According to DFT-PBE, InScB2N4 (space group P3m1, #156) (2 + 2 superlattice) has an effective mass of electrons of 0.53 m_e.
According to DFT (r2SCAN), cubic BaZrO3 (space group Pm-3m) has an effective mass of electrons of 0.52 m_e.
At the DFT-PBEsol level, Mg2SnSiO6 (space group R3) shows an effective mass of electrons of 0.37 m_e.
According to PW91, Al4SbAs3 (space group P3m1, #156) has an effective mass of electrons of 0.14 m_e.
According to MS2, GaAlIn2P2As2 (space group Pm, #6) (1 + 1 superlattice) has an effective mass of electrons of 0.07 m_e.
At the DFT (LDA) level, BaSrZnMoO6 (space group R-3m) (2 + 2 superlattice) shows an effective mass of electrons of 1.44 m_e.
According to DFT-PBEsol, TiZrSi2N4O2 (space group P1, #1) (1 + 1 superlattice) has an effective mass of electrons of 2.54 m_e.
According to vdW-DF-cx, ZrCl4 (space group P2/c, #13) (remark: doubtful) has an effective mass of electrons of 3.11 m_e.
According to MS2, HgPbMg2Se4 (space group P3m1) (2 + 2 superlattice) has an effective mass of electrons of 0.15 m_e.
At the DFT-PBEsol level, delafossite ScAgO2 (space group R-3m) shows an effective mass of electrons of 0.58 m_e.
At the DFT-PBE level, YCaRbTe3 (space group Cmcm, #63) shows an effective mass of electrons of 0.86 m_e.
At the DFT-PBE level, AlGaP2 (space group P-4m2, #115) (remark: doubtful) shows an effective mass of electrons of 0.48 m_e.
At the AM05 level, B1 SrSe shows an effective mass of electrons of 0.38 m_e.
At the DFT-PBEsol level, defect chalcopyrite Al2CdS4 shows an effective mass of electrons of 0.25 m_e.
According to optB88-vdW, MgSrCa2Si2 (space group Pmc2_1, #26) (1 + 1 superlattice) (remark: doubtful: the gap is so narrow that the bands may be inverted) has an effective mass of electrons of 0.67 m_e.
According to r2SCAN+D3(BJ), Mo4S4Se3Te (space group Pm, #6) has an effective mass of electrons of 0.63 m_e.
According to RPBE, AlBN2 (space group P3m1, #156) (remark: doubtful) has an effective mass of electrons of 0.51 m_e.
At the GLLB-SC level, PbBr2 (space group P4_2/mnm, #136) (remark: doubtful) shows an effective mass of electrons of 0.39 m_e.
At the GLLB-SC level, Cd4S2TeSe (space group I-42m, #121) shows an effective mass of electrons of 0.12 m_e.
According to DFT-PBE, CeHfO4 (space group P4/mmm) (1 + 1 superlattice) has an effective mass of electrons of 3.50 m_e.